## La2FePd3As4 (C222), zinc dopant on a palladium site (4-fold site), 1 out of 9
r2SCAN meta-GGA results
remark: not the ground state; doubtful
net magnetic moment of the simulation cell (spin only): 7.645 μ_B

## Mn2Cr3AlSe8 (R-3m), neutral manganese-on-chromium antisite, 28 atoms/cell
DFT-LDA results
net magnetic moment of the simulation cell (spin only): 39 μ_B
largest single-site spin moment (m_max): 4.579 μ_B

## SO3 (P21/c), Sb substituting for S, 12.5% Sb
rVV10 results
net magnetic moment of the simulation cell (spin only): 1 μ_B
largest single-site spin moment (m_max): 0.465 μ_B

## AgCuHgSiSe4 (I-4), bismuth dopant on a mercury site, 1 out of 4
HISS results
remark: doubtful
net magnetic moment of the simulation cell (spin only): 0.250 μ_B
largest single-site spin moment (m_max): 0.051 μ_B

## Mg2SnSiP4 (I-4), Bi substituting for Sn, 1 in 8
AM05 results
remark: doubtful: the moment doesn't fit the electron count, so bands are partly filled on this k-mesh
net magnetic moment of the simulation cell (spin only): 0.748 μ_B
largest single-site spin moment (m_max): 0.061 μ_B

## GeCu2O4 (Fddd), V substituting for Cu, 1 in 8
DFT (PBEsol) results
remark: doubtful: the moment doesn't fit the electron count, so bands are partly filled on this k-mesh
net magnetic moment of the simulation cell (spin only): 0.955 μ_B
largest single-site spin moment (m_max): 1.061 μ_B

## CeC3O6H3 (R3m), neutral oxygen vacancy (3-fold site), 26 atoms/cell
HSE06 hybrid DFT results
net magnetic moment of the simulation cell (spin only): 2 μ_B
largest single-site spin moment (m_max): 0.947 μ_B

## cubic CaSiO3 perovskite (Pm-3m), Pd substituting for Ca, 25% Pd
DFT (PBEsol) results
net magnetic moment of the simulation cell (spin only): 2 μ_B
largest single-site spin moment (m_max): 1.099 μ_B

## ilmenite-type CuVO3 (R-3), tantalum dopant on a copper site, 1 out of 8
B3PW91 results
net magnetic moment of the simulation cell (spin only): 4 μ_B
largest single-site spin moment (m_max): 1.038 μ_B

## Na5PuO6 (C2/m), neutral plutonium-on-sodium antisite (site 2 of 3), 36 atoms/cell
LDA+U results
net magnetic moment of the simulation cell (spin only): 10 μ_B
largest single-site spin moment (m_max): 3.109 μ_B

## Bi2Ge3O9 (P63/m), iridium dopant on a germanium site, 1 out of 6
DFT (PBEsol) results
net magnetic moment of the simulation cell (spin only): 1 μ_B
largest single-site spin moment (m_max): 0.392 μ_B

## CaC2-type barium peroxide, silicon dopant on an oxygen site, 1 out of 16
DFT-LDA results
net magnetic moment of the simulation cell (spin only): 2 μ_B
largest single-site spin moment (m_max): 0.376 μ_B

## defect chalcopyrite manganese gallium selenide, germanium dopant on a gallium site (site 2 of 2), 25% Ge doping
PBEsol+U results
remark: doubtful: the moment doesn't fit the electron count, so bands are partly filled on this k-mesh
net magnetic moment of the simulation cell (spin only): 9.662 μ_B
largest single-site spin moment (m_max): 4.499 μ_B

## LaCoO3 (lanthanum cobaltite) (Pnma), chlorine dopant on an oxygen site (site 1 of 2), 4.17% Cl doping
HSE06 hybrid DFT results
net magnetic moment of the simulation cell (spin only): 5 μ_B
largest single-site spin moment (m_max): 2.218 μ_B

## SiO2 (silica) (P1), niobium dopant on a silicon site (site 2 of 4), 1 out of 16
r2SCAN meta-GGA results
net magnetic moment of the simulation cell (spin only): 1 μ_B
largest single-site spin moment (m_max): 0.706 μ_B

## LaMn2SiN (Cmcm), Fe substituting for Mn, 1 in 12
HSE03 results
remark: not the ground state
net magnetic moment of the simulation cell (spin only): 37.65 μ_B
largest single-site spin moment (m_max): 3.110 μ_B